DFT results

Calculations on CaZn₂GaAl (space group I-4m2) with DFT (r2SCAN) yield an ε′(633 nm) of 3.3 and an ε″(633 nm) of 24.
Calculations on Na10Se4S (space group I4/m) with r2SCAN+rVV10 yield a V/N of 25.0 Å3/atom.
With DFT (r2SCAN), we obtain for La₂Rh₄PdSb₃ (space group P-4m2) an average interband dielectric loss factor ε″ over the 800–2500 nm band of 32.
With r2SCAN+rVV10, we obtain for Ca₁₂P₅N₂ (space group C2/m) a density of electronic states at εF of 0.27 per eV per atom.